Computed values

FePt<sub>2</sub>Ni (space group Pmmm) / revPBE / near-Fermi-level density of states (DOS, window half-width ≈ 0.2 eV): 1.037 states/eV per atom / Fermi velocity averaged over the Fermi surface: 3.069 10⁵ m/s / spin polarisation of the electronic states near the Fermi level: -49.41 % / highest spin moment of any atom: 3.111 Bohr magnetons